First-principles data

| Crystal | Case | Functional | Remark | (σxx + σyy)/2 with z along the plane normal, tensile positive [GPa] |
|---|---|---|---|---|
| magnesium-doped tetragonal ZrO2 (space group P42/nmc) with Mg on 6.25% of its cation sites and compensating vacancies on 3.12% of its O sites | polar-phase (111) in-plane lattice, ε∥ = -2%, this phase in its lowest-energy epitaxial orientation, single quasirandom Zr30Mg2O62 supercell | r2SCAN+rVV10 | - | -2.6 |
| AlN (wurtzite), Mg content 8.33% and Zr content 8.33% of cation sites | (0001) film, 0% epitaxial strain, one Al40Mg4Zr4N48 SQS supercell | r2SCAN+rVV10 | - | -0.1 |
| tetragonal (P42/nmc) Hf0.5Zr0.5O2 with Ba on 3.12% of the cation sites and compensating vacancies on 1.56% of the O sites | clamped to the polar phase's (111) plane at -1% biaxial strain, in its own lowest orientation, one quasi-random Zr16Hf15BaO63 cell | r2SCAN+rVV10 | the tetragonal cell is distorted, and is tetragonal only on average | -1.5 |